Computed values

| Crystal | Case | Theory | Remark | Quadrupole coupling C_Q of ¹⁷O [MHz] |
|---|---|---|---|---|
| amorphous InGaZnO4 | O atom (bonded to 2 In and 1 Zn; 3.26 Å from the defect) at interstitial H (charge -1; as a hydroxyl; nearest metals Ga at 2.4 Å, Zn at 2.6 Å, In at 2.8 Å, Ga at 3.1 Å and Zn at 3.3 Å) | LAK on r2SCAN geometries | such values missed their lab check; a learned potential made the glass; metals trap two of the electrons, and in HSE06 such forms are almost never as stable as charge +1; includes a lasting rearrangement of the glass | 4.87 |